Calculated properties

Formula & Symmetry & Theory & Remark & Formation enthalpy [eV atom⁻¹] \\
\hline
InAuRbCsCl₆ & #216 & DFT (LDA) & - & -1.65 \\
Cs2TiWBr6 & P-3m1 & PET-MAD-S 1.6 (machine-learned potential) & - & -1.27 \\
VTiGe₂ & #47 & PET-MAD-S 1.6 (machine-learned potential) & - & -0.27 \\
InAuI₄ & #164 & PBE+D3(BJ) & - & -0.46 \\
CdSnO2 & P4mm & SCAN & doubtful: it includes the strain energy of another functional's geometry & -1.10 \\
ordered Na₀.₆Li₀.₄Cl & #12 & PET-OMat-S (machine-learned potential) & - & -1.94 \\
MoWTi₂S₈ & #156 & r²SCAN+rVV10 & doubtful: it includes the strain energy of another functional's geometry & -1.18 \\
InLi₂Cl₅ & #87 & DFT-PBE & - & -1.40 \\
TaNBr & #164 & PBE+D3(BJ) & - & -0.55 \\
InGa3As2Sb2 & R3m & DFT-r2SCAN & doubtful: it includes the strain energy of another functional's geometry & -0.29 \\
MgAlCH & #123 & rSCAN & doubtful: it includes the strain energy of another functional's geometry & 0.04 \\
CdHgSTe & #156 & DFT (LDA) & - & -0.33 \\